{"formula": "ordered Ti0.5Zr0.5", "sg": "No. 11", "case": "using the TiTa cell parameters", "xc": "DFT-HSE06", "remark": "doubtful: a control may not isolate what it is meant to, or may not be quite as described", "density of states within about 0.2 eV of the Fermi level [states/eV per atom]": 0.904}